Simulation summary

With HSE06 ΔSCF on r2SCAN geometries, we obtain for the metal atom (of those within 4 Å) whose 1s level changes most at interstitial H (charge +1) in a-InGaZnO (In:Ga:Zn = 1:1:2) (remark: not checked against measurements; a learned potential made the glass) an intersite spread in the chemical shift of the Ga 2p photoelectron binding energy (1σ, restricted to the 7 sites where that atom is Ga) of 0.17 eV. Calculations on the aqueous conversion of [Pb(H2PO4)(H2O)4]⁺ (roughly square pyramidal, singlet, ligand bound by 1 phosphoryl O, protonated at phosphoryl O ×2) to [Pb(H2PO4)(H2O)3]⁺ (seesaw, singlet, ligand bound by 1 phosphoryl O, protonated at phosphoryl O ×2) (balanced by liquid water; ligand, in any protonation state: phosphate) with LC-ωPBE-D3(BJ)/SMD//B3LYP-D4 with no outer waters (remark: not checked against measurements) yield a standard Gibbs energy change at 25 °C of -6.2 kJ mol⁻¹. Calculations on a metal with a share of the trapped electrons at an O vacancy holding one H (charge -1; with two electrons trapped on metals) in melt-quenched amorphous InGaZnO4 (quench rate 3 K/ps) with LAK on r2SCAN geometries (remark: such values missed their lab check; a learned potential made the glass; most sites may ionize in a larger cell; most sites are probably less stable than at charge +1) yield an average magnitude of C_Q(⁶⁷Zn) over 6 such Zn sites of 21.5 MHz, a minimum absolute nuclear quadrupole coupling constant C_Q of zinc-67 among 6 sites where that atom is zinc of 14.2 MHz, a highest absolute value of C_Q(⁶⁷Zn) across 6 Zn-occupied sites of 30.5 MHz and a 1σ spread in the magnitude of C_Q(⁶⁷Zn) across 6 Zn sites of 6.1 MHz. With r2SCAN+rVV10, we obtain for Mg-doped rutile TiO2 with 1 Mg replacing Ti and 1 O vacancy per 12 formula units (lowest-energy configuration found, zero stress, space group Pm) (remark: not checked against measurements) a mean bond distance around Ti of 1.939 Å, a shortest Ti–X bond (X = any bonded atom) of 1.746 Å, an effective coordination number (ECN) of titanium of 5.6, a maximum titanium offset with respect to its site in the ideal structure of 0.38 Å, a mean bond distance around Mg of 1.981 Å and a shortest Mg–X bond (X = any bonded atom) of 1.944 Å.